Computed values

[DFT (r2SCAN)] Mg5In3 (Fmmm): absorption of a small sphere in water (400 to 700 nm) = 5.8 μm²/μm³, absorption of a small sphere in water (700 to 1350 nm) = 2.2 μm²/μm³
[DFT (r2SCAN)] V6Ga2C (I4/mmm): absorption of a small sphere in water (400 to 700 nm) = 11 μm²/μm³, absorption of a small sphere in water (700 to 1350 nm) = 3.8 μm²/μm³
[DFT (r2SCAN)] C16 Zr2Ni (I4/mcm): absorption of a small sphere in water (400 to 700 nm) = 15 μm²/μm³, absorption of a small sphere in water (700 to 1350 nm) = 3.7 μm²/μm³
[r2SCAN+U] Li4AgCu3F12 (Im-3): absorption of a small sphere in water (400 to 700 nm) = 4.6 μm²/μm³, absorption of a small sphere in water (700 to 1350 nm) = 3.0 μm²/μm³